Calculations on trigonal CoCu2 in P-3m1 (in the PtCu2 lattice) with r2SCAN yield a net spin moment of 0.65 Bohr magnetons per atom. Calculations on cubic sodium monosulfide ((001)-plane biaxial strain: +1%) with PBE0@PBE yield a theoretical E_g (direct) of 4.015 eV. With r2SCAN, we obtain for defect chalcopyrite cadmium selenogallate a theoretical band-gap energy of 1.80 eV. In experiments on it, the band gap is 2.43 eV (single crystal, photoelectric measurements). Calculations on rhombohedral KBrF6 (potassium hexafluorobromate(V)) in R-3 with PBEsol yield a theoretical E_g (direct) of 3.918 eV. Calculations on Co in Fm-3m (no spin) with PBE (remark: doubtful: it includes the strain energy of another functional's geometry) yield an energy relative to the ferromagnetically initialized state of 179.3 meV per Co atom. With PBEsol, we obtain for BaVO2S in Pmm2 (+1.5% uniaxial strain along [010]) a theoretical band-gap energy of 0.00 eV. Calculations on Sc3AlN4 in Cmmm (-1% uniaxial strain along [001]) with CHGNet 0.3.0 (machine-learned potential) (remark: without LO-TO splitting) yield a top zone-centre optical mode of 608 cm^-1. Calculations on PbSrHf2O6 in Pmm2 with MACE-MPA-0 (machine-learned potential) yield a bulk modulus K of 149 GPa. Calculations on hexagonal BaSrZr2S6 in P-6m2 with PBE yield a length of lattice vector a of 6.850 Å, a cell parameter along the c axis of 6.241 Å, a crystal density of 3.927 g cm⁻³, a ⟨d_NN⟩ of 2.734 Å, a min. Ba–1NN distance of 3.426 Å and a distance from Ba to its farthest first-shell neighbor of 3.667 Å. With PBEsol, we obtain for Ga2AlP3 in Cmc21 (+1.6% biaxial strain in the (100) plane) a theoretical band-gap energy of 1.33 eV. Calculations on trigonal MgCdZnSe3 in P3m1 with AM05 (remark: doubtful: it includes the strain energy of another functional's geometry) yield a formation enthalpy of -0.78 eV atom⁻¹. With WC, we obtain for monoclinic Zr3SnO8 in C2/m a theoretical E_g (direct) of 2.351 eV. Calculations on TiZr2O6 in Immm (at 4 GPa) with PBEsol yield an atomic volume of 10.1 Å^3/atom. With GW (G0W0 from PBE), we obtain for rhombohedral SrMgSe2 in R-3m a theoretical band-gap energy of 3.45 eV. Calculations on trigonal SnNbS2Se2 in P3m1 with LDA (VWN) yield a DOS within ~0.2 eV of E_F of 0.522 states/eV per atom. Calculations on InAuSb2 in P3m1 with HSE03 yield a theoretical band-gap energy of 0.00 eV.